{"formula": "Ir3Si2", "sg": "#164", "xc": "HSE06", "calculated band gap [eV]": 0.00}
{"formula": "Ge6H16O4P2", "sg": "P-1", "xc": "DD-r2SCANH", "calculated band gap [eV]": 5.21}